orthorhombic B3Ir4Zn [Pmmm] was studied in DFT-PBE, where its mass density equals 15.37 g/cm^3, its formation energy ΔEcp relative to the most competing phases equals -19 meV atom⁻¹, its atomisation energy per atom equals 6.41 eV/atom and its density of states at the Fermi level equals 0.30 per eV per atom.

Within hybrid DFT (HSE06), K2OsSnH6 [Fm-3m] is found to have a calculated smallest direct gap of 1.81 eV.

Within DFT-PBE, tetragonal Ga2GeRh2 [P-4c2] is found to have an atomic volume of 16 Å^3/atom.

orthorhombic As8Fe3K4Mn5 [C222] was studied in DFT (r2SCAN), where its atomic volume equals 23 Å^3/atom.

When BaI2 (Pnma) is measured, the cohesive energy is 237 kcal/mol, or 3.426 eV per atom. When BaI2 (orthorhombic, Pnma) is measured, the density is 5.15 g/cm³ (298 K). Within DFT (r2SCAN), BaI2 [P-62m] is found to have a mass density of 5.07 g/cm^3 and an atomisation energy per atom of 3.60 eV/atom.

Within r2SCAN+U, tetragonal La3NiO8SrZn [P4mm] is found to have a mass density of 6.70 g/cm^3, a formation energy ΔEcp relative to the most competing phases of 28 meV atom⁻¹ and a density of states at the Fermi level of 0.10 per eV per atom.

monoclinic K2Mn5O10 [C2/m] was studied in DFT (r2SCAN), where its E_form equals -2.1 eV/atom.

Within DFT (r2SCAN), orthorhombic ordered NiSn0.2Si0.8 [Cmc21] is found to have an atomic volume of 13 Å^3/atom.